Formula & Space group & Method & Remark & Result & experiment \\
\hline
AlNb$_{3}$O$_{6}$ & P6$_{3}$22 & DFT (r2SCAN) & - & theoretical min. direct gap 1.76 eV & - \\
BaFe$_{2}$GeSe$_{6}$ & C2/c & DFT (r2SCAN) & - & theoretical min. direct gap 0.59 eV & - \\
MgBeSi$_{2}$N$_{4}$ & I-4 & hybrid DFT (HSE06) & - & theoretical min. direct gap 4.82 eV & - \\
LiSm$_{2}$YTe$_{5}$ & C2/m & r2SCAN+rVV10 & 4f levels left out & theoretical min. direct gap 1.53 eV & - \\
zinc-blende MgSe & F-43m & r2SCAN+rVV10 & - & theoretical min. direct gap 3.31 eV & band gap 4.05 eV (zinc blende, 300 K) \\
V$_{2}$ReO$_{7}$ & Pa-3 & hybrid DFT (HSE06) & - & theoretical min. direct gap 1.02 eV; mass density 4.12 g/cm³; E$_{compound}$ − E$_{competing}$ phases 26 meV/atom & - \\
SnWSe$_{5}$ & P1 & r2SCAN+rVV10 & - & theoretical min. direct gap 1.14 eV & - \\
BaTh3ON4 & R3m & hybrid DFT (HSE06) & - & theoretical min. direct gap 2.02 eV & - \\